Calculated properties

compound; symmetry; case; functional; remark; calculated least direct gap [eV]; experimental value
Sm4GaSbS9; Aea2, #41; at the r2SCAN geometry; r²SCAN0; 4f levels left out; 4.04; band gap 2.23 eV (orthorhombic)
half-Heusler YNiSb; -; -; LAK; -; 1.28; -